Calculated properties

formula  space group  system  method  CBM depth below vacuum [eV]
Pb3S2Br2  -  (001)-oriented slab, slab thickness of about 8 Å, surface indexed in the ordered cell  WC  3.61
(010)-oriented RbK2Cl3 surface  Immm  6.4 Å thin film  GGA-PBEsol  1.22
(100)-oriented LiVF6 surface  C2/m  11.3 Å thin film  EV93  6.39
(100)-oriented ordered Mg0.8Zn0.2Se surface  I-4m2  4.1 Å thin film  HSE  3.04